Task: estimate the PBEsol result for a thin (110)-oriented layer of Pt8 V1 (~12 Å thick, outermost Pt replaced by Au).
Answer: near-Fermi-level density of states (DOS, window half-width ≈ 0.2 eV) 0.816 states/eV per atom

Q: What does r²SCAN+rVV10 give for the point defect V$_\text{P}$ (q = 0) in Co1 Mo1 P1 (Pnma) (24-atom simulation cell)?
A: The near-Fermi-level density of states (DOS, window half-width ≈ 0.4 eV) is 0.652 states/eV per atom.

Q: What does r²SCAN+SOC give for a neutral Ca vacancy in CaZrIr2 (P4/mmm) (32-atom cell, from the pure elements)?
A: The ΔE$_{f}$ is 3.04 eV.

Q: What does HSE06 give for a (1 0 0) slab of B1 P1 Se4 (I-4) (t$_{film}$ = 11.2 Å)?
A: The ionisation energy is 5.88 eV.